Calculated properties

HfTiRh2As2 (space group P-4m2) by RPA@r2SCAN → alloy formation enthalpy from the F-43m parent compounds TiRhAs and HfRhAs 12.52 meV per atom